Calculations on the reaction RuO(chd)* → RuO* + chd* on Ru(10-15) (chd: 1,3-cyclohexadiene) with r2SCAN+rVV10//rev-vdW-DF2 (remark: the same calculation in rev-vdW-DF2 missed its lab check) yield an activation energy from the adsorbed reactant of 0.60 eV.